First-principles data

HSE06 gives a neutral F vacancy defect (Vac_F) (5-fold site) in Cs2InF5 [P4/mmm] (32-site supercell) a theoretical largest spacing between adjacent energy levels near the Fermi level of 4.298 eV, a theoretical E_LUMO − E_HOMO of 1.775 eV, a M_tot per cell of 1 Bohr magnetons and a largest atomic spin magnetic moment of 0.141 Bohr magnetons.
r2SCAN+D3(BJ)-ATM predicts that a neutral Lu vacancy defect (Vac_Lu) (site 4 of 4) in Sr3Lu4O9 [R3] (32-site supercell) has a theoretical largest spacing between adjacent energy levels near the Fermi level of 3.951 eV and a theoretical E_LUMO − E_HOMO of 0.035 eV.
HSE06 gives substitutional Se on the N site (Se_N) in wurtzite AlN [P6_3mc] (1 out of 24) a theoretical largest spacing between adjacent energy levels near the Fermi level of 4.941 eV and a theoretical E_LUMO − E_HOMO of 0.000 eV. Measurements on undoped AlN (2H, P63mc) find a band gap of 6.2 eV (300 K).
r2SCAN0 gives Li2SnGeS4 [Cm] a theoretical largest spacing between adjacent energy levels near the Fermi level of 3.581 eV and a theoretical E_LUMO − E_HOMO of 3.581 eV.
HISS gives Ga substituting for Mo (site 2 of 2) in Zn3Mo2O9 [P21/m] (1 in 4) a theoretical largest spacing between adjacent energy levels near the Fermi level of 1.885 eV, a theoretical E_LUMO − E_HOMO of 1.028 eV, a M_tot per cell of 3 Bohr magnetons and a largest atomic spin magnetic moment of 0.835 Bohr magnetons.
DD-PBE0 predicts that substitutional O on the C site (O_C) (site 1 of 5) in SiC [P3m1] (1 out of 35) has a theoretical largest spacing between adjacent energy levels near the Fermi level of 1.946 eV. Experimentally, undoped SiC (phase not stated) has a band gap of 2.3 eV (298 K, one of two polymorphs).
DD-RSH-CAM gives Pb substituting for Sn in SrSnF6 [Fm-3m] (1 in 4) a theoretical largest spacing between adjacent energy levels near the Fermi level of 11.77 eV and a theoretical E_LUMO − E_HOMO of 11.77 eV.
LAK gives a neutral Sn vacancy defect (Vac_Sn) (next to 1 S and 5 Se) in a sheet of Sn3S2Se4 (27-site supercell) a theoretical largest spacing between adjacent energy levels near the Fermi level of 0.927 eV and a theoretical E_LUMO − E_HOMO of 0.927 eV.